DFT results

r2SCAN gives Pb2HfSnO6 (lead hafnium tin oxide) in P4/mmm a length of lattice vector a of 4.110 Å, a unit-cell parameter c of 8.159 Å, a density of 9.729 g/cm^3, an average nearest-neighbor distance of 2.211 Å, a shortest Hf–X distance (X in the first shell) of 2.054 Å and a longest Hf bond length in the first coordination shell of 2.055 Å. PBE predicts that ZnAl6SnN8 in Pm (-1.5% uniaxial strain along [010]) has a length of lattice vector a of 5.180 Å, a cell length b of 6.278 Å, a unit-cell parameter c of 5.566 Å, a density of 4.202 g/cm^3, an average nearest-neighbor distance of 1.908 Å and a shortest Al–X distance (X in the first shell) of 1.863 Å. PBEsol predicts that TeSe in P4/mmm (-2.25% uniaxial strain along [110]) has a length of lattice vector a of 4.165 Å, a unit-cell parameter c of 3.005 Å, a density of 6.585 g/cm^3, an average nearest-neighbor distance of 2.897 Å, a shortest Te–X distance (X in the first shell) of 2.897 Å and a longest Te bond length in the first coordination shell of 3.005 Å. PBE predicts that MgCo6As3P in P-6m2 has a length of lattice vector a of 6.779 Å and a unit-cell parameter c of 3.462 Å. r2SCAN gives Ta2WMoC4 (tantalum tungsten molybdenum carbide) in Amm2 a length of lattice vector a of 2.972 Å, a cell length b of 5.703 Å, a unit-cell parameter c of 10.31 Å, a density of 13.10 g/cm^3, an average nearest-neighbor distance of 2.198 Å and a shortest C–X distance (X in the first shell) of 2.184 Å. PBE predicts that Zr3TiO8 (zirconium titanium oxide) in I-42m ((001) in-plane biaxial strain of +1.5%) has a length of lattice vector a of 5.146 Å, a unit-cell parameter c of 10.46 Å, a density of 5.388 g/cm^3, an average nearest-neighbor distance of 2.004 Å, a shortest Ti–X distance (X in the first shell) of 1.868 Å and a longest Ti bond length in the first coordination shell of 1.868 Å. PBEsol predicts that KBiTi2O6 (potassium bismuth titanium oxide) in P4/mmm (at 10 GPa) has a length of lattice vector a of 3.827 Å, a unit-cell parameter c of 7.655 Å, a density of 6.513 g/cm^3, an average nearest-neighbor distance of 2.057 Å, a shortest K–X distance (X in the first shell) of 2.706 Å and a longest K bond length in the first coordination shell of 2.820 Å. When K0.5Bi0.5TiO3 (alloy, tetragonal, P4mm) at ambient pressure is measured, the density is 5.77 g/cm³ (ceramic, 298 K, X-ray density, powder XRD Rietveld). PBE predicts that BiFeO2S in P4mm has a length of lattice vector a of 3.814 Å, a unit-cell parameter c of 5.671 Å, a density of 6.620 g/cm^3, an average nearest-neighbor distance of 2.131 Å, a shortest Bi–X distance (X in the first shell) of 2.371 Å and a longest Bi bond length in the first coordination shell of 2.371 Å. PBE+D3(BJ) gives WMoS2Se2 in P-6m2 ((0001) in-plane biaxial strain of +3%) a length of lattice vector a of 3.309 Å, a unit-cell parameter c of 12.27 Å, a density of 7.162 g/cm^3, an average nearest-neighbor distance of 2.489 Å, a shortest S–X distance (X in the first shell) of 2.439 Å and a longest S bond length in the first coordination shell of 2.439 Å. PBE+U gives KNaCrF6 (potassium sodium chromium fluoride) in P63mc a length of lattice vector a of 5.755 Å and a unit-cell parameter c of 9.303 Å. PBE predicts that GeSi2O6 in C2 ((001) in-plane biaxial strain of -0.75%) has a length of lattice vector a of 8.741 Å, a cell length b of 4.968 Å, a unit-cell parameter c of 5.591 Å, a density of 3.075 g/cm^3, an average nearest-neighbor distance of 1.644 Å and a shortest Si–X distance (X in the first shell) of 1.627 Å. LDA predicts that CaSn2CdO4 (calcium tin cadmium oxide) in Pm (at 1.5 GPa) has a length of lattice vector a of 4.996 Å, a cell length b of 3.617 Å, a unit-cell parameter c of 7.681 Å, a density of 5.571 g/cm^3, an average nearest-neighbor distance of 2.116 Å and a shortest O–X distance (X in the first shell) of 2.032 Å.